compound & space group & theory & shear modulus [GPa] & Young's modulus [GPa] \\
\hline
Zn$_{7}$Sr$_{2}$ & R$\bar{3}$m, rhombohedral & DFT-r2SCAN & 28 & 72 \\
Pb$_{3}$CdY$_{2}$ & Cmmm, orthorhombic & DFT-r2SCAN & 27 & 70 \\
In$_{3}$Ce$_{2}$Ge$_{3}$ & Pmmm, orthorhombic & DFT-r2SCAN & 35 & 90 \\
Mn$_{13}$Cu$_{11}$O$_{32}$ & C2/m, monoclinic & r²SCAN+U & 55 & 149 \\